With HSE06, we obtain for tetragonal LiPaO3 (space group #141) a calculated minimum vertical gap between the valence and conduction bands of 4.37 eV.

With r2SCAN, we obtain for CsSrHfF7 (space group Imma) (no spin) a calculated band gap E_g of 5.57 eV.

With r2SCAN+rVV10, we obtain for orthorhombic Hg2GeO4 (space group #68) a net spin moment of 0.00 μB per atom.

Calculations on the monoclinic MgPt8Ag (001) surface (space group #12) with PBE yield a surface energy of 1.24 J/m².

Calculations on the orthorhombic Zn2NI (011) surface (space group #62) (alternate slab termination) with r2SCAN+rVV10 (remark: may be polar) yield a surface energy of 1.11 J/m².

With r2SCAN, we obtain for rorisite (CaClF) (space group P4/nmm) a mass density of 3.06 g/cm^3, an energy above the convex hull of competing phases of -28 meV per atom and an atomization energy per atom of 4.94 eV/atom.

With VASP (PBE, rigid bands), we obtain for H|Ge4|H with 4.5×10¹² holes per cm² a gate voltage of -0.0317 V and a capacitance-equivalent SiO₂ thickness of 1.88 nm.

With r2SCAN+rVV10, we obtain for the tetragonal GaHfTe (001) surface (space group #129) a surface energy of 0.45 J/m².